rhombohedral magnesium lanthanum bismuth oxide Mg$_2$LaBiO$_6$ (space group R3) (R3 order with 62% unlike pairs) was studied in HSE06 hybrid DFT, where its E$_{form}$ equals -2.2 eV/atom.
Within DFT (PBEsol), rhombohedral gadolinium silver aluminum germanide GdAgAl$_4$Ge$_2$ (space group R$\bar{3}$m) is found to have a density ρ of 5.461 g/cm3, a mean nearest-neighbour (NN) spacing of 2.617 Å, a lattice constant a of 4.206 Å, a unit-cell edge length c of 30.86 Å and an average of the 8 shortest interatomic distances from the Ag site of 2.572 Å.